Simulation summary

Ruddlesden–Popper Li2La2Ti3O10(101) surface, Li termination above O, from the bulk band edges by HSE06 hybrid DFT → ionization potential 6.96 eV
In2Cr3F8 (P-1), (01-1) surface, ending in In (out of InF) over F, F, Cr, InF, F, Cr, F, F (out of InF) and Cr, from the bulk band edges by r2SCAN+U+rVV10 → ionization potential 4.53 eV
rhombohedral BaSr2V2O8(01-15) surface (R-3m, No. 166), 3 O termination above O, from the bulk band edges by HSE06 hybrid DFT → ionization potential 7.62 eV
tetragonal CuZn2GaS4(001) surface (I-42m, No. 121), half a plane of Zn termination above 2 S, from the bulk band edges by r2SCAN meta-GGA → ionization potential 5.04 eV
monoclinic ordered Hg0.5Cd0.5Te(10-1) surface (Cm, No. 8), HgCdTe2 termination above HgCdTe2, from the bulk band edges by HSE06 hybrid DFT → ionization potential 5.48 eV
tetragonal Cu2MgSiTe4(001) surface (I-42m, No. 121), half a plane of Cu termination above 2 Te, from the bulk band edges by HSE06 hybrid DFT → ionization potential 5.06 eV
orthorhombic NaIO2F2(010) surface (Cmcm, No. 63), 2 O termination above IF2, from the bulk band edges by HSE06 hybrid DFT → ionization potential 9.07 eV
monoclinic arsenic(III) oxide(10-5) surface (P21, No. 4), O termination above AsO2, from the bulk band edges by r2SCAN+rVV10 → ionization potential 6.57 eV
triclinic LaAg(SeO4)2(001) surface (P-1, No. 2), O termination above O and O, from the bulk band edges by HSE06 hybrid DFT → ionization potential 7.93 eV
orthorhombic K3LiP2O7(001) surface (C2221, No. 20), half a plane of K termination above O, from the bulk band edges by HSE06 hybrid DFT → ionization potential 5.96 eV
rhombohedral ordered Sr0.5Ca0.5O(10-14) surface (R-3m, No. 166), SrCaO2 termination above SrCaO2, from the bulk band edges by HSE06 hybrid DFT → ionization potential 4.70 eV
triclinic ordered CuIn0.5Al0.5Se0.5S1.5(010) surface (P1, No. 1), Cu termination above S, from the bulk band edges by r2SCAN meta-GGA → ionization potential 5.35 eV
monoclinic ordered GeTe0.5S0.5(10-1) surface (P21/m, No. 11), Te termination above Ge, from the bulk band edges by HSE06 hybrid DFT → ionization potential 4.69 eV
ilmenite-type LN(10-17) surface (R-3, No. 148), O termination above half a plane of Li, O and Nb2O2, from the bulk band edges by r2SCAN meta-GGA → ionization potential 7.65 eV
tetragonal CuHg2BS4(102) surface (I-4, No. 82), 2 S termination above CuHg2BS, from the bulk band edges by HSE06 hybrid DFT → ionization potential 5.99 eV
tetragonal ordered Sr0.5Ca0.5ZnF4(101) surface (I-4, No. 82), F termination above Zn, F, F and SrF, from the bulk band edges by HSE06 hybrid DFT → ionization potential 9.90 eV
La2Se2S (Cmc21), (100) surface, ending in La2Se2S over La2Se2S, from the bulk band edges by HSE06 hybrid DFT → ionization potential 4.40 eV
orthorhombic Ag2FeSnSe4(100) surface (Pmn21, No. 31), half a plane of Ag2Se2 termination above FeSnSe2, from the bulk band edges by HSE06 hybrid DFT → ionization potential 5.97 eV
BaAl(BO3)F2 (P-62c), (0001) surface, ending in AlBO3 over F, from the bulk band edges by HSE06 hybrid DFT → ionization potential 8.96 eV
monoclinic GdY15O24(21-1) surface (C2, No. 5), 3 O termination above 3 O, 3 O, 3 O and 6 Y, from the bulk band edges by HSE06 hybrid DFT → ionization potential 6.82 eV
rhombohedral ordered BaTe0.5Se0.5(10-14) surface (R-3m, No. 166), Ba2TeSe termination above Ba2TeSe, from the bulk band edges by r2SCAN+rVV10 → ionization potential 4.49 eV
ferropseudobrookite (iron dititanate), (023) facet, O termination above O, O and O, from the bulk band edges by r2SCAN+U → ionization potential 5.42 eV
orthorhombic YBO2Te(120) surface (Cmc21, No. 36), Te (out of YTe) termination above O, B, Y (out of YTe) and O, from the bulk band edges by r2SCAN meta-GGA → ionization potential 5.35 eV
Cu2InGaO4 (P-3m1), (10-10) surface, ending in CuO2 over InGa, from the bulk band edges by HSE06 hybrid DFT → ionization potential 5.79 eV